Calculated properties

## bare tetragonal SrTiO3(001), SrO-ended, ordered monolayer of C6H6O (R-OH → RO* + H*, R = phenyl, H* on a surface anion), surface density 4.95 molecules per nm², 3 in each cell
rev-vdW-DF2 results
remark: this kind of calculation missed its lab check; such tilts were far too large
average tail tilt angle from the surface normal: 16 degrees

## clean AlN(10-10) surface, ordered monolayer of the alcohol C4H10O (R-OH → RO* + H*, R = butyl, H* on a surface anion), surface density 4.32 molecules per nm², 2 in each cell
rev-vdW-DF2 results
remark: this kind of calculation missed its lab check; such tilts were far too large
average tail tilt angle from the surface normal: 49 degrees